DFT results

Formula & Space group & Case & Method & Computed VBM–CBM gap [eV] \\
\hline
Sb$_{2}$Se$_{2}$Te & R-3m & two-dimensional (2D) nanosheet, 3 layers & PBE+D3(BJ) & 0.33 \\